Computed values

crystal & symmetry & theory & remark & formation energy [eV/atom] \\
\hline
Mn2FeC6As6 & P-31m, no. 162 & DFT-r2SCAN & - & 1.16 \\
NbCu2Al & P63/mmc & r2SCAN-L & doubtful: it includes the strain energy of another functional's geometry & -0.09 \\